Computed values

A native oxygen interstitial in HfO2 [No. 29] (charge +1, spin 1/2, about C1 symmetry, nucleus: Hf with 7 O at 2.03 to 2.25 Å, 4.56 Å from the atom with the most spin) was studied in DD-PBE0 on HSE06 geometries (remark: this charge is never the stable one; the electron may be partly the host's own), where its Voronoi spin population of the atom equals 0.002 electrons.

A silicon vacancy in 4H-SiC [No. 186] (4H polytype, charge -2, spin 1, on the quasi-cubic site of Si, about Cs symmetry, nucleus: Si with 4 C at 1.83 to 1.90 Å, 1.83 Å from the atom with the most spin) was studied in PBEsol on HSE06 geometries (remark: not fully relaxed), where its Voronoi spin population of the atom equals 0.015 electrons.

A beryllium substitutional in diamond cubic Si (charge -1, spin 1/2, about C3v symmetry, nucleus: Si with 1 Be at 2.20 Å and 3 Si at 2.35 to 2.37 Å, 3.65 Å from the atom with the most spin, mean of 3 alike) was studied in PBEsol on HSE06 geometries (remark: probably depends on the cell's size), where its Voronoi spin population of the atom equals 0.020 electrons.

The vacancy–oxygen complex (V_Si–O_i) in β-Si3N4 (charge -3, spin 1/2, about Cs symmetry, nucleus: Si with 4 N at 1.72 to 1.74 Å, 4.1 Å from the atom with the most spin, mean of 2 alike) was studied in PBEsol on HSE06 geometries, where its Voronoi spin population of the atom equals 0.001 electrons.